Calculated properties

ωB97X-D3(BJ) run on gaseous LaCp2H⁻, doublet, anion of: bis(cyclopentadienyl)hydridolanthanum finished: Hirshfeld charge on the La atom = 0.15 e, Hirshfeld charge on each cyclopentadienyl ligand = -0.43 e, Hirshfeld charge on the lone H on the central La = -0.30 e, Hirshfeld spin population on the La atom = 0.80, Hirshfeld spin population on each cyclopentadienyl ligand = 0.10, Hirshfeld spin population on the lone H on the central La = 0.00